TiAl3 in I4/mmm, Ge migration by the vacancy mechanism, on Al's site, paired with a vacancy of Al by r2SCAN (remark: not checked against measurements) => solute-vacancy binding energy (positive if they attract) 0.15 eV
MoN (molybdenum mononitride) in Pnma, orthorhombic, Co diffusion by exchange with a vacancy, on the Mo site, paired with a V_Mo, axes b < c < a by r2SCAN (remark: not checked against measurements; the perfect host can distort, which makes this less sure) => solute-vacancy binding energy (positive if they attract) 0.03 eV
MoSi2 (molybdenum disilicide) in I4/mmm, tetragonal, Pt diffusion by exchange with a vacancy, Si-site substitutional–vacancy pair, vacancy also on the Si site by r2SCAN (remark: not checked against measurements; may not be converged with the cell's size) => solute-vacancy binding energy (positive if they attract) 0.42 eV
W2C (ditungsten carbide) in P-31m, trigonal, Co diffusion by exchange with a vacancy, W-site substitutional–vacancy pair, vacancy also on the W site by PBEsol on r2SCAN geometries (remark: not checked against measurements) => solute-vacancy binding energy (positive if they attract) 0.44 eV